Computed values

clean Mo(110) surface, reaction SiMe3Cl → C3H8ClSi* + H* (by C-H scission; SiMe3Cl = chlorotrimethylsilane), supercell area 1.12 nm², p_gas = 10 Pa by transition-state theory on optB88-vdW//r²SCAN+rVV10 (remark: r2SCAN+rVV10 missed its lab check on sticking probabilities; assumes that the H is carried off; with estimated vibrations) => log10 of the net rate per site in s⁻¹, ignoring competing reactions (150 °C) 2.5, log10 of the net rate per site in s⁻¹, ignoring competing reactions (250 °C) 2.1, log10 of the net rate per site in s⁻¹, ignoring competing reactions (350 °C) 1.9, log10 of the net rate per site in s⁻¹, ignoring competing reactions (450 °C) 1.7
the reaction N2* → 2 N* on Si-terminated ZrSi2(021) (axes c < a < b) by rev-vdW-DF2 => N-N distance in the transition state (breaking bond) 1.86 Å, magnitude of the transition state's imaginary frequency (rigid slab) 420 cm-1, net Bader charge on the adsorbate in the transition state -2.66 e, zero-point correction to the forward barrier -0.06 eV
CH3NCH2 adsorbed on Si/Ti-terminated Ti5Si3(0001) by detailed balance with unit sticking on r²SCAN+rVV10//rev-vdW-DF2 (remark: the same calculation in rev-vdW-DF2 missed its lab check on binding energies; run without spin, with rev-vdW-DF2's change with spin added; the program warned about an electronic state) => log10 of the desorption rate constant in s⁻¹ (200 °C) -14.1, log10 of the desorption rate constant in s⁻¹ (300 °C) -8.5, log10 of the desorption rate constant in s⁻¹ (400 °C) -4.6
2H-tungsten(IV) selenide [P63/mmc], B dopant on a W site by DD-RSH-CAM (remark: this method missed its lab check) => transition level above valence band (0/-1) 0.58 eV, transition level below conduction band (0/-1) 0.93 eV, transition level above valence band (-1/-2) 1.09 eV, transition level below conduction band (-1/-2) 0.42 eV
SiF4 adsorbed on Si-terminated IrSi(011) (axes b < a < c) by optB88-vdW//rev-vdW-DF2 (remark: the same calculation in rev-vdW-DF2 missed its lab check on binding energies) => harmonic free energy of adsorption at 10 Pa (200 °C) 0.76 eV, harmonic free energy of adsorption at 10 Pa (300 °C) 0.97 eV, harmonic free energy of adsorption at 10 Pa (400 °C) 1.17 eV
amorphous Hf2Si2O5N2, reaction Si-O + H2O → Si-OH + H-O of one molecule with one Si-O bond, lowest found in a search over such bonds by r²SCAN on r²SCAN+rVV10 geometries (remark: the same calculation in r2SCAN+rVV10 missed its lab check on reaction energies; a learned potential made the glass; the search is unsure in glasses with a metal; includes a lasting rearrangement of the glass) => reaction energy (from the free gas and the empty glass, negative if favourable) -0.87 eV
the reaction RhH* + H* → Rh* + H2* on Al/Rh-terminated RhAl(110) by harmonic transition-state theory on RPBE//rev-vdW-DF2 (remark: only an estimate, as no saddle converged) => log10 of the forward rate constant in s⁻¹ (200 °C, per site at unit coverages) -1.7, log10 of the forward rate constant in s⁻¹ (300 °C, per site at unit coverages) 0.7, log10 of the forward rate constant in s⁻¹ (400 °C, per site at unit coverages) 2.4, log10 of the backward rate constant in s⁻¹ (300 °C, per site at unit coverages) 4.4
amorphous gallium-zinc oxide (1:5 Ga:Zn), O atom (bonded to 4 Zn; 3.73 Å from the defect) at interstitial H (charge -1; as H on metal; nearest metals Zn at 1.6 Å, Zn at 2.7 Å, Zn at 2.8 Å, Zn at 3.0 Å and Zn at 3.2 Å) by r²SCAN (remark: not checked against measurements; a learned potential made the glass; usually not the lowest form at this charge; includes a lasting rearrangement of the glass; without the cell's charged background, about 0.2 eV higher per unit of positive charge; with the core hole its sign may differ) => initial-state O 1s binding-energy shift (relative to its element's mean in the defect-free film) 0.17 eV, initial-state O 1s binding-energy shift (relative to the same atom without the defect) 0.12 eV
gaseous Al(SiMe3)Cl, name: chloro(trimethylsilyl)aluminium by ωB97M-V//ωB97X-D3(BJ) => Al 3p share of the extra electron's orbital in the relaxed anion 40 %, Al 3s share of the extra electron's orbital in the relaxed anion 24 %, Si 3p share of the extra electron's orbital in the relaxed anion 13 %, Cl 3p share of the extra electron's orbital in the relaxed anion 5 %, Si 3s share of the extra electron's orbital in the relaxed anion 5 %, C 2p share of the extra electron's orbital in the relaxed anion 5 %
oxygen interstitial (O_i) in a-InGaZnO4 quenched at a rate of 270 K/ps, at a site where it rests at charge 0 as a peroxide ion, with O bonded to Zn at 2.00 Å, In at 2.07 Å, Ga at 2.30 Å, and O bonded to Ga at 1.95 Å, In at 2.31 Å, In at 2.56 Å, Fermi level at the conduction band minimum, against ½O2 by HISS (remark: a learned potential made the glass; not checked against measurements, and a related check on crystals missed; one site in one model; includes a lasting rearrangement of the glass) => formation energy (charge -2) -1.57 eV
a-InGaZnO (In:Ga:Zn = 3:1:1), In atom (bonded to 6 O; to 5 O without the defect; 2.74 Å from the defect) at interstitial H (charge -1; as a hydroxyl; nearest metals In at 2.7 Å, In at 2.7 Å, In at 3.0 Å, In at 3.3 Å and In at 3.5 Å) by HSE06 on r²SCAN geometries (remark: such values missed their lab check, which had only other elements; a learned potential made the glass; it may ionize in a larger cell; metals trap two of the electrons, and in HSE06 such forms are almost never as stable as charge +1) => quadrupole coupling C_Q of ¹¹⁵In 323 MHz
hcp Ru(0001) / 6 atomic planes of Ta-terminated anti-CdI2-type Ta2N(0001) / hcp Ru(0001) junction, layers named in order from the bottom, domain matching 9:7:9 in surface cells, strain within 0.2%, close-packed rows offset in azimuth by 19° then 19° relative to the preceding layer by LAK + Landauer transport (remark: the same calculation in r2SCAN missed its lab check on sharp joins of pure metals; an idealized interface) => specific resistance 1.50 fΩ m², mean electron reflection probability 71.9 %, Landauer conductance per area 0.4796 ×10¹⁵ S/m²
reaction Cu(P(CH3)3)(acac)(g) + 3/2 [AlI3]2(g) + 7/2 H2(g) → CuAl2(s) + Al(acac)I2(g) + P(CH3)3(g) + 7 HI(g), acac: acetylacetonate by ωB97M(2) with measured sublimation enthalpies and rev-vdW-DF2's formation energy of the solid (remark: the same calculation in ωB97M-V missed its lab check) => reaction enthalpy at 298 K 5.62 eV
tetragonal (P42/nmc) Hf0.5Zr0.5O2 with Ga on 6.25% of the cation sites and compensating vacancies on 1.56% of the O sites, clamped to the polar phase's (111) plane at -2% biaxial strain, in its own lowest orientation, one quasi-random Hf15Zr15Ga2O63 cell by GGA-PBEsol (remark: the same calculation in r2SCAN+rVV10 missed its lab check; the monoclinic phase is strongly distorted; the tetragonal cell is distorted, and is tetragonal only on average) => energy relative to the monoclinic film -15.5 meV per formula unit
a-InGaZnO (In:Ga:Zn = 1:2:1), O atom (bonded to 1 In, 2 Ga and 1 Zn; 3.17 Å from the defect) at an O vacancy holding one H (charge +1; as H on metal; the missing O was bonded to 3 Ga; nearest metals Ga at 1.9 Å, Ga at 2.3 Å, Ga at 2.3 Å, Zn at 2.5 Å and Ga at 3.4 Å) by LAK on r²SCAN geometries (remark: such values missed their lab check; a learned potential made the glass) => quadrupole coupling C_Q of ¹⁷O 1.69 MHz
amorphous-phase Rh20Al80, static configuration from a melt quench by LDA + Kubo-Greenwood on PBEsol geometries (remark: the same calculation in r2SCAN missed its lab check on glasses; a learned potential made the glass) => residual resistivity 128 μΩ cm
reaction Al(CH2CHCH2)(N(CH3)2)2* → Al(N(CH3)2)2* + CH2CHCH2* on Al/Co-terminated CoAl(110) by RPBE//rev-vdW-DF2 (remark: the program warned about an electronic state) => activation barrier from the adsorbed reactant 0.47 eV
amorphous Si28B24N54C8H10 cell representing SiBCN with 8 at.% H, one H2O molecule by rev-vdW-DF2 on r²SCAN+rVV10 geometries (remark: not checked against measurements; the glass is a bond-switching model; for the intact gas, which may also react with the glass; may be too low, as a cell with no path isn't counted; in some cells what the saddle joins is unconfirmed, or the barrier is only a lower bound for its path, or a lower path may be missing, or the gas only turns or shifts at the saddle) => barrier to permeation (highest point of the easiest path through the glass, relative to the free gas, median over 4 cells) 0.39 eV, barrier to diffusion (highest point of the easiest path through the glass, relative to the lowest site, median over 4 cells) 1.47 eV
amorphous gallium-zinc oxide (1:1 Ga:Zn), Zn atom (neighbours O at 1.95, 1.96, 1.97 and 2.08 Å; nearest metal Ga at 3.09 Å; 4.89 Å from the defect) at an O vacancy (charge +1; the missing O was bonded to 1 Ga and 3 Zn; nearest metals Ga at 1.8 Å, Zn at 2.1 Å, Zn at 2.7 Å, Ga at 2.8 Å and Zn at 3.1 Å) by LAK on r²SCAN geometries (remark: not checked against measurements; a learned potential made the glass; the isotropic part lacks core polarization; this form is never the stable one in HSE06) => isotropic ⁶⁷Zn hyperfine coupling 10.8 MHz, principal ⁶⁷Zn hyperfine value (smallest in size) 9.9 MHz, principal ⁶⁷Zn hyperfine value (middle in size) 10.0 MHz, principal ⁶⁷Zn hyperfine value (largest in size) 12.4 MHz
gas-phase reaction Ga(NHMe)3 → GaH(NHMe)2 + HN=CH2 by ωB97M(2)//PBE0-D3(BJ) (remark: not checked against measurements) => activation enthalpy at 298 K (one step) 200.1 kJ/mol
CH3C(CH)NC(CH3)N(ads) → CH3C(CH)N(ads) + CH3CN(ads) on mixed-terminated (Al/Ni) NiAl(110) by harmonic transition-state theory on optB88-vdW//rev-vdW-DF2 (remark: the same calculation in rev-vdW-DF2 missed its lab check on barriers) => log10 of the forward rate constant in s⁻¹ (200 °C) -0.1, log10 of the forward rate constant in s⁻¹ (300 °C) 2.2, log10 of the forward rate constant in s⁻¹ (400 °C) 3.9, log10 of the backward rate constant in s⁻¹ (300 °C, per site at unit coverages) 3.9
amorphous In-Ga-Zn oxide (In:Ga:Zn = 4:2:3), In atom (neighbours O at 2.07, 2.08, 2.11 and 2.21 Å; nearest metal In at 2.99 Å; 2.19 Å from the defect) at an O vacancy holding one H (charge 0; as H on metal; the missing O was bonded to 2 In and 1 Zn; nearest metals In at 1.8 Å, Zn at 2.0 Å, In at 2.2 Å, In at 3.5 Å and Ga at 3.5 Å) by LAK on r²SCAN geometries (remark: not checked against measurements; a learned potential made the glass; it may ionize in a larger cell; the isotropic part lacks core polarization; this form is never the stable one in HSE06) => isotropic ¹¹⁵In hyperfine coupling 1250 MHz, principal ¹¹⁵In hyperfine value (smallest in size) 1205 MHz, principal ¹¹⁵In hyperfine value (middle in size) 1207 MHz, principal ¹¹⁵In hyperfine value (largest in size) 1338 MHz
tetragonal P42/nmc phase of HfO2 with La (6.25% of cation sites) and Ce (3.12% of cation sites), charge-balanced by vacancies on 1.56% of the O sublattice, σ = 0, single SQS configuration, Hf29La2CeO63 by r²SCAN+rVV10 (remark: the tetragonal cell is distorted, and is tetragonal only on average) => effective coordination number of La 7.9, mean bond length of La 2.443 Å, effective coordination number of Hf 6.7, mean bond length of Hf 2.136 Å, effective coordination number of Ce 7.5, mean bond length of Ce 2.333 Å
uncovered (111) face of CoSi2 with a terminal silicon–cobalt–silicon trilayer, surface Si atom (bonded to 2 Co and Si, and to O of the adsorbate; 0.1 Å above the adsorbate-free surface's top heavy atom) beside reacted N2O (split into N2 (on Co) and O (on Si)), 0.91 nm⁻² coverage by PBEsol ΔSCF on r²SCAN+rVV10 geometries (remark: its lab check passed, but had no case like this; other products may be lower) => core-level Si 2p3/2 binding energy (from the Fermi level, calibrated to one measured line) 99.40 eV, core-level Si 2p3/2 binding-energy shift (relative to the substrate's own line) -0.18 eV
CCHCH2CHCCH2CH2CO(ads) → CCHCH2CHCCHCH2CO(ads) + H(ads) on the Ir(111) surface by rev-vdW-DF2 (remark: not checked against measurements) => reaction energy (each species adsorbed separately) -0.05 eV
gaseous HfCp2Me⁻, singlet, anion of: bis(cyclopentadienyl)(methyl)hafnium by r²SCAN-D4//ωB97X-D3(BJ) (remark: more diffuse functions might bind the anion more) => electronic energy of the triplet relative to the singlet 0.08 eV
CH3O adsorbate layer on the mixed Ni–Si termination of NiSi(010) (axis convention b < a < c), lateral cell area: 1.16 nm² by optB88-vdW//rev-vdW-DF2 (remark: not checked against measurements; the surface itself rearranges; may be far too high, as forms that rebuild the surface were set aside) => mean formation energy per adsorbate (10.4 per nm², against CH4(g), H2O(g) and H2(g)) 0.28 eV
gaseous PCl2(NCO) by PBE0-D3(BJ) => P-Cl distance (centre to ligand) 2.050 Å, P-N distance (centre to ligand) 1.681 Å, intrinsic atomic orbital charge on the central P 0.85 e, Bader charge on the central P 1.86 e
clean W(110) surface, surface W atom (bonded to H and 10 W; level with the adsorbate-free surface's top heavy atom) beside reacted B2H6 (split into BH3 (on W), BH2 (on W) and H (on W)), 0.88 nm⁻² coverage by r²SCAN on r²SCAN+rVV10 geometries (remark: other products may be lower) => Bader charge of W (ground state) 0.08 e, Bader charge of W (with the core hole, counting its charge) -0.50 e
Br-adsorbed Pt(111) (θ = 15.0 Br/nm², initially adsorbate-free surface), A = 0.80 nm² per surface cell by r²SCAN+rVV10 (remark: a rebuilt layer, which a real surface needn't reach; r2SCAN+rVV10's magnetism here may be an artefact) => mean Bader charge before the modification (surface Pt bonded to 1 Br of the added atoms) -0.05 e, mean Bader charge after the modification (surface Pt bonded to 1 Br of the added atoms) 0.06 e, mean length of the intact back bonds to Pt before the modification (surface Pt bonded to 1 Br of the added atoms) 2.783 Å, mean length of the intact back bonds to Pt after the modification (surface Pt bonded to 1 Br of the added atoms) 2.767 Å
SrTiO3 [Pm-3m], cubic perovskite structure, in shear on (001) along [110], other stresses relaxed by RPBE (remark: in r2SCAN the structure is unstable, or nearly so, even before it's strained) => true shear stress (at 21% shear strain) 21.6 GPa, true shear stress (at 24.5% shear strain) 24.4 GPa, true shear stress (at 28% shear strain) 26.3 GPa, true shear stress (at 31.5% shear strain) 27.1 GPa, true shear stress (at 35% shear strain) 26.5 GPa, true shear stress (at 38.5% shear strain) 25.0 GPa
Mo_Al substitution at the Σ3 (112)[1-10] STGB in CsCl-type RuAl, solute coverage 2.29 atoms/nm² by r²SCAN => shortest Mo-Ru distance 2.54 Å, shortest Mo-Al distance 3.00 Å, Bader charge of the Mo solute 0.83 e, expansion normal to the boundary, relative to the clean one 0.05 Å